GaAl3P4 in P-43m, K on Ga's site, an ordered alloy / DD-RSH-CAM / transition level above valence band (+1/0) 0.67 eV / transition level below conduction band (+1/0) 1.80 eV / transition level above valence band (0/-1) 1.08 eV / transition level below conduction band (0/-1) 1.38 eV / transition level above valence band (-1/-2) 1.48 eV / transition level below conduction band (-1/-2) 0.98 eV
c-elemental silicon, arsenic–arsenic defect pair (AsSi–AsSi), total spin moment of 0 μB in the +2 charge state and 1 μB in the +1 charge state / HISS (remark: the pair isn't bound at some charges; this method missed its lab check) / transition level above valence band (+2/+1) 0.75 eV / transition level below conduction band (+2/+1) 0.67 eV
cobalt interstitial in amorphous ZrSiO₄, most stable site in each amorphous cell, cell-averaged / DD-PBE0 on r²SCAN geometries (remark: not checked against measurements; a learned potential made the glass; charge or spin leaves the guest in some cells) / transition level above valence band (+1/0) 5.44 eV
HfZrO₄ (hafnium zirconate) in P2₁, silver on the zirconium site (AgZr), ordered alloy / r²SCAN with HSE06 band edges (remark: less sure for a partly filled d or f shell; the host's gap may be too narrow) / transition level above valence band (-2/-3) 2.94 eV / transition level below conduction band (-2/-3) 2.76 eV
extra Ir in BPSG doped at 3 B and 2 P per 14 Si, most stable site in each amorphous cell, cell-averaged / r²SCAN (remark: not checked against measurements; the glass is a bond-switching model) / transition level above valence band (+2/+1) 1.08 eV / transition level above valence band (+1/0) 1.90 eV / transition level above valence band (0/-1) 3.85 eV
BN (boron nitride) in F-43m, gold interstitial (Auᵢ) / r²SCAN with HSE06 band edges (remark: a lower state may be missing; not converged with the cell's size; spin-orbit coupling matters here, and is left out; less sure for a partly filled d or f shell; an unsure finite-size correction; the host's gap may be too narrow; the guest may have taken a host atom's site) / transition level above valence band (+2/+1) 1.18 eV / transition level below conduction band (+2/+1) 4.61 eV
monoclinic diarsenic triselenide, cobalt interstitial (Coᵢ) / DD-RSH-CAM (remark: a lower state may be missing; less sure for a partly filled d or f shell; a charge may not be stable; this method missed its lab check) / transition level above valence band (+2/+1) 1.51 eV / transition level below conduction band (+2/+1) 0.64 eV / transition level above valence band (+1/0) 1.56 eV / transition level below conduction band (+1/0) 0.59 eV
alpha-tellurium(IV) oxide in P4₁2₁2, palladium on the tellurium site (PdTe) / G₀W₀@r²SCAN + r²SCAN relaxation energies (remark: less sure for a partly filled d or f shell; the carriers may be the host's own; a charge may not be stable; the host's gap may be too narrow; a doubtful quasiparticle; not converged with the cell's size; not checked against measurements) / transition level above valence band (+4/+3) 0.43 eV